Computed values

Calculations on the (010) surface of BaTiWO6 (Pmc21) with r2SCAN+rVV10 yield a surface formation energy of 0.82 J m-2.
Calculations on the (010) face of NiY2S (Cmcm, orthorhombic) (spin-restricted) with r²SCAN yield a surface formation energy of 0.68 J m-2.
With r²SCAN, we obtain for the (21-31) face of WAl2N4 (R-3, rhombohedral) a surface formation energy of 1.83 J m-2.
Calculations on the (11-20) face of Ga2Zn7Cu9 (P-31m, trigonal) with r²SCAN yield a surface formation energy of 1.29 J m-2.
With r2SCAN+rVV10, we obtain for the (111) face of magnesium arsenide (Ia-3, cubic) a surface formation energy of 0.69 J m-2.
With r²SCAN, we obtain for the (1-10) surface of Ba2La2HfTi3O10N2 (P1) a surface formation energy of 1.03 J m-2.
With r2SCAN+rVV10, we obtain for the (10-11) surface of Ba4PdAs2 (R-3m) a surface formation energy of 0.56 J m-2.
Calculations on the (0001) surface of Lu5In5Te8Se2 (R3m) with r²SCAN (remark: may be polar) yield a surface formation energy of 0.14 J m-2.
With r²SCAN, we obtain for the (012) face of AlCu6Si (Pmm2, orthorhombic) a surface formation energy of 1.37 J m-2.
With r²SCAN, we obtain for the (10-11) face of Ir2B3 (P63/mmc, hexagonal) a surface formation energy of 1.93 J m-2.
Calculations on the (110) face of AuCu3-type Ga3Sc with r²SCAN yield a surface formation energy of 1.07 J m-2.
Calculations on the (010) face of ZnAgF5 (C2/c, monoclinic) with r²SCAN yield a surface formation energy of 0.37 J m-2.